Calculated properties

GGA-PBEsol run on CsCl-type RuAl, (110) in-plane biaxial strain of +1.5% finished: density of states within about 0.2 eV of the Fermi level = 0.801 states/eV per atom, mean Fermi velocity = 5.526 10⁵ m/s, energy relative to the unstrained cell = 7.604 meV/atom, mean in-plane stress, positive in tension = 5.960 GPa
GGA-PBEsol run on TiMo₂Cu (F4̄3m) (remark: without LO-TO splitting) finished: highest zone-center phonon frequency = 242 cm-1
r²SCAN run on hcp Cd, -2.25% axial strain along [112̄0] at fixed cross-section (remark: without LO-TO splitting) finished: highest zone-center phonon frequency = 91 cm-1
MVS run on LaBiO4 (C2/c) finished: mean electron effective mass = 0.47 m_e
GGA-PBEsol run on NaKSe (F4̄3m) finished: formation energy = -1.0 eV/atom
PET-MAD-S 1.6 (machine-learned potential) run on stannite CuZn₂InS₄, ε_[110] = +0.8%, uniaxial finished: lowest optical phonon at the zone centre (negative if imaginary) = 78.23 cm⁻¹
r²SCAN run on CaCdO₂ (P4/mmm) finished: energy of mixing from CaO and CdO in the Fm-3m structure = -13.87 meV/atom
HSE run on Pt₂NiGa (P4/mmm), [001], [100] shear strain component = +4.5% finished: shear stress = 4.175 GPa
r²SCAN run on PbCdSnS₃ (P3m1), (0001) in-plane biaxial strain of +1.5% finished: energy relative to the unstrained cell = 3.111 meV/atom, mean in-plane stress, positive in tension = 1.396 GPa
LDA run on Na₄ZnAs₂ (R3̄m), (0001) in-plane biaxial strain of -0.8% finished: calculated band gap = 0.4 eV
HSE run on Co₂HfSi₂ (I4/mmm), [100], [001] shear strain component = +2.4% finished: lowest optical phonon at the zone centre (negative if imaginary) = 136.1 cm⁻¹
GGA-PBEsol run on MoPdGe (P6̄2m) finished: density of states within about 0.2 eV of the Fermi level = 0.830 states/eV per atom, shear modulus (Hill average) = 77.95 GPa, Young's modulus (Hill average) = 208.8 GPa, elastic constant C11 = 317.4 GPa, elastic constant C12 = 158.9 GPa, elastic constant C13 = 183.2 GPa